LAK predicts that orthorhombic CaCuOS (Pmmm) has a mean Fermi velocity of 6.926 10⁵ m/s.
DFT-LDA predicts that orthorhombic Ru3Ir (Pmm2) (remark: doubtful) has a mean Fermi velocity of 5.576 10⁵ m/s.
DFT (PBEsol) predicts that rhombohedral AgVP2 (R-3m) has a mean Fermi velocity of 3.105 10⁵ m/s.
DFT (PBEsol) predicts that rhombohedral La2NP (R-3m) (biaxially strained by -1.5% in the (0001) plane) has a mean Fermi velocity of 3.575 10⁵ m/s.
DFT (PBE) gives rhombohedral InAlNAs (R3m) (constrained to the InGaNAs lattice) (remark: doubtful) a mean Fermi velocity of 3.679 10⁵ m/s.
r2SCAN+rVV10 predicts that cubic ZnPt (Pm-3m) (remark: doubtful) has a mean Fermi velocity of 5.823 10⁵ m/s.
optB88-vdW gives L12 NiPt3 (remark: doubtful) a mean Fermi velocity of 2.818 10⁵ m/s.
SCAN predicts that cubic SrPb3 (Pm-3m) (biaxially strained by +2% in the (111) plane) (remark: doubtful) has a mean Fermi velocity of 5.374 10⁵ m/s.
DFT-LDA predicts that rhombohedral AgIn (R-3m) (biaxially strained by +3% in the (0001) plane) (remark: doubtful) has a mean Fermi velocity of 11.22 10⁵ m/s and an energy relative to the unstrained cell of 10.21 meV/atom.
LAK predicts that hexagonal TaZrN2 (P-6m2) (constrained to the HfZrN2 lattice) (remark: doubtful) has a mean Fermi velocity of 4.439 10⁵ m/s.
r2SCAN meta-GGA gives L12 TiPt3 a mean Fermi velocity of 3.066 10⁵ m/s.
PBE+U gives orthorhombic InCuOTe (Pmm2) (constrained to the ScCuOTe lattice) a mean Fermi velocity of 2.956 10⁵ m/s.
DFT (PBEsol) gives Al (Im-3m) (remark: doubtful) a mean Fermi velocity of 16.39 10⁵ m/s.
r2SCAN meta-GGA predicts that hexagonal AlSn (P-6m2) ([0001] axis strained uniaxially by -4.5%) (remark: doubtful) has a mean Fermi velocity of 13.11 10⁵ m/s and an energy relative to the unstrained cell of 21.99 meV/atom.
PBEsol+SOC predicts that hcp gold has a mean Fermi velocity of 11.20 10⁵ m/s.
DFT (PBE) predicts that Hg2PF (R3m) (at 6 GPa) (remark: doubtful) has a mean Fermi velocity of 4.779 10⁵ m/s.